r2SCAN+rVV10 run on Bi2Pt3Rb (space group I4/mmm) finished: formation energy from the elements = 0.0 eV per atom
r²SCAN run on C2TiW (space group R-3m) finished: formation energy from the elements = -0.5 eV per atom
r²SCAN run on Cu2HfSi2 (space group I4/mmm) finished: formation energy from the elements = -0.4 eV per atom
r²SCAN run on anti-Ruddlesden-Popper OP2Sr4 finished: formation energy from the elements = -1.8 eV per atom
r²SCAN run on PbTe2 (space group P3m1) finished: formation energy from the elements = -0.3 eV per atom
r²SCAN run on niobium pentoxide (space group I4_1/amd) finished: formation energy from the elements = -2.9 eV per atom; vs experiment: Nb2O5 (phase not stated): formation enthalpy = -454 kcal/mol (298 K)
HSE06 run on magnesium diselenite (space group Pbcn) finished: formation energy from the elements = -1.3 eV per atom
r²SCAN run on Ga3HMo2Ti3 (space group C2/m) finished: formation energy from the elements = -0.3 eV per atom
HSE06 run on chalcopyrite lithium aluminum telluride finished: formation energy from the elements = -0.9 eV per atom
HSE06+D3 run on Ag2BaO2 (space group I4_1/amd) finished: formation energy from the elements = -1.2 eV per atom
r2SCAN+rVV10 run on Cs3NaO (space group P6_3/mmc) finished: formation energy from the elements = -0.7 eV per atom
r2SCAN+rVV10 run on O6Sb2Ti (space group R3) finished: formation energy from the elements = -2.0 eV per atom
r2SCAN+rVV10 run on I2InRb (space group P4/mmm) finished: formation energy from the elements = -1.1 eV per atom
optB86b-vdW run on INS2Ti2 (space group P2_1/m) finished: formation energy from the elements = -1.3 eV per atom
r²SCAN run on magnesium hexafluorogermanate (space group R-3) finished: formation energy from the elements = -3.1 eV per atom
r²SCAN run on NaCaP (space group Amm2) finished: formation energy from the elements = -1.0 eV per atom